Cr on the Al site (CrAl) in AlN (charge 0, spin 3/2, about Cs symmetry, nucleus: Al with 4 N at 1.88 to 1.90 Å, 3.03 Å from the atom with the most spin, mean of 2 alike) was studied in HSE06 (remark: the isotropic part lacks core polarization), where its isotropic hyperfine parameter a for ²⁷Al equals 3.76 MHz and its axial part b of the aluminum-27 hyperfine interaction (A∥ = A$_{iso}$ + 2b) equals 0.79 MHz.
Within HSE06, a Ge–C defect pair (GeAl–CAl) in alpha-Al$_{2}$O$_{3}$ [#167] (charge -1, spin 1/2, about C3 symmetry, nucleus: Al with 6 O at 1.89 to 1.94 Å, 2.95 Å from the atom with the most spin) (remark: this charge is never the stable one; the isotropic part lacks core polarization) is found to have an isotropic hyperfine parameter a for ²⁷Al of -11.4 MHz and an axial part b of the aluminum-27 hyperfine interaction (A∥ = A$_{iso}$ + 2b) of 1.16 MHz.